DFT results

Fe3Li2Ni9P6Si (space group P-6, no. 174) / r²SCAN / maximum magnetic moment on an individual atom 2.36 μ_B / saturation magnetization 0.30 T / magnitude of the spin polarisation of the Fermi-level density of states 20 % / energetic preference for ferromagnetism over the lowest-lying alternative ordering 6 meV per magnetic atom